crystal & symmetry & system & method & calculated band-gap energy [eV] & experiment \\
\hline
In$_{2}$N$_{4}$ScY & Cm, #8 & under +1.5% shear between [001] and [010] & optB88-vdW & 0.94 & - \\
GeN$_{8}$Si$_{4}$Sn & Pm, #6 & - & GFN1-xTB (tight binding) & 1.82 & - \\
O$_{6}$RuSnSr$_{2}$ & I4/m, #87 & - & HSE06 & 1.77 & - \\
O$_{2}$Sn & P6$_{2}$22, #180 & at 6 GPa & PBE & 1.86 & O2Sn (phase not stated) at ambient pressure: band gap = 3.6 eV (macroscopic bulk) \\
cubic Br$_{3}$CsPb & - & - & HSE06 & 2.12 & - \\
LiNaO$_{6}$Ta$_{2}$ & R3, #146 & - & HSE06@PBE & 5.20 & - \\
rock-salt ClCs & Fm-3m, #225 & biaxially strained by +2% in the (001) plane & LDA & 4.49 & unstrained ClCs (ClCs type, Pm-3m): band gap = 8.3 eV (mostly low-temperature values) \\
Na2Te & Fm-3m & +0.8% uniaxial strain along [111] & PW91 & 2.03 & - \\
C$_{2}$SiZr & R3m, #160 & +4.5% (0001) biaxial strain, out-of-plane dimension fixed & GLLB-SC & 2.36 & - \\
In6WO12 & R-3 & +0.5% uniaxial strain along [1-100] & HSE06@PBE & 3.57 & - \\
BiO$_{6}$Pb$_{2}$Ta & P4/mmm, #123 & - & HSE06 & 0.00 & - \\
CsRbCa2I6 & P4/mmm & on the lattice of CsRbPb2I6 & HSE06@PBE & 4.43 & - \\